Calculated properties

crystal & symmetry & case & method & result \\
\hline
rubidium ozonide (RbO3) & No. 140 & - & DFT-r2SCAN & D_calc 2.95 g/cm³; energy relative to the most stable decomposition products 50 meV atom⁻¹; E_coh 2.98 eV per atom \\
K4CrSe2Cl3 & R-3m & - & r2SCAN+rVV10 & formation energy from the elements -1.78 eV per atom \\
gadolinium zirconium niobium boride (GdZrNbB6) & No. 194 & - & DFT-r2SCAN & D_calc 7.14 g/cm³; E_coh 6.72 eV per atom; electronic DOS g(EF) 0.10 per eV per atom \\
trisodium vanadate (Na3VO4) & No. 218 & - & DFT-r2SCAN & V/N 13.8 Å³/atom \\
PdOsCl7 & P42/mmc & - & DFT-r2SCAN & formation energy from the elements -0.58 eV per atom \\
CaFeO3 & Pnma & transition: Curie & PBE force theorem, Monte Carlo & Curie temperature TC from force-theorem exchange parameters 343 K \\
potassium nickel trichloride (KNiCl3) & No. 167 & - & r2SCAN+U+rVV10 & theoretical Eg^dir 2.70 eV \\
NbI4 & Cmc21 & - & DFT-HSE06 & theoretical Eg^dir 0.96 eV \\